Computed values

[HSE06] a Si vacancy near the interface of nitrided SiO2 on Si0.75Ge0.25(110) strained to Si, 2.7 Å into the Si0.75Ge0.25 from interface 1, at a site bonded to 2 Ge + 2 Si (remark: one site in one model; one charge is only metastable; this method missed its lab check): defect level above the Si0.75Ge0.25 VBM for a change of charge from -1 to -2 with atoms frozen in the initial-state geometry = 1.11 eV, reorganization energy in the final charge state, q = -1 → -2 = 0.21 eV, defect level above the Si0.75Ge0.25 VBM for a change of charge from -2 to -1 with atoms frozen in the initial-state geometry = 0.70 eV, reorganization energy in the final charge state, q = -2 → -1 = 0.21 eV, configuration-coordinate difference ΔQ between the -1 and -2 charge states = 3.7 amu^½ Å